DFT results

When orthorhombic ordered BaGe2Te1.5Se3.5 (Ima2) is calculated with G0W0@r2SCAN (with r2SCAN's spin-orbit coupling added), the minimum vertical band gap from one-shot GW with spin-orbit coupling is 1.86 eV and the lowest direct bandgap relative to the fundamental bandgap (one-shot GW with spin-orbit interaction) is 0.00 eV.